* Ba₂SrS₃, (100) slab, about 11 Å thick ({110} on the underlying cubic axes), with Ca for the outermost Ba: DFT (PBEsol) ionization potential 4.3 eV
* TiIn, (001) slab, about 10 Å thick ({10-10} on the underlying hexagonal axes), with Au for the outermost In: PBEsol+DMFT largest lasting magnetic moment of any d shell in the paramagnetic regime 0.836 Bohr magnetons, max. instantaneous d moment 1.821 Bohr magnetons, mass enhancement m*/m 1.695